Calculations on MgCdZn₂Te₂S₂ in P2 with HISS (remark: doubtful: it includes the strain energy of another functional's geometry) yield an alloy formation enthalpy from the P4̄2m parent compounds MgCdZn₂S₄ and MgCdZn₂Te₄ of 57.05 meV/atom.